First-principles data

We ran HSE12 on tetragonal Nb5VW4 (P4/mmm, #123) and found that its density of electronic states g(E) within roughly 0.2 eV on either side of the Fermi level is 0.718 states/eV per atom.